Q: What does PET-OMAD-S (machine-learned potential) give for N₂PbTi (P4/nmm, No. 129) ((100) in-plane biaxial strain of -3.6%)?
A: The energy relative to the unstrained cell is 23.72 meV/atom and the mean in-plane stress, positive in tension is -8.245 GPa.